Simulation summary

hexagonal SiWZr (P-62m, No. 189), under an applied pressure of 3 GPa | PBEsol | a 6.992 Å | unit-cell edge length c 3.448 Å | crystallographic density D_x 10.34 g/cm3 | ⟨d_NN⟩ 2.607 Å | average W-site bond length (12 nearest neighbors) 2.865 Å
orthorhombic B4FeSm2 (Ibam, No. 72) | PBE | a 7.903 Å | b-axis lattice constant 10.82 Å | unit-cell edge length c 5.216 Å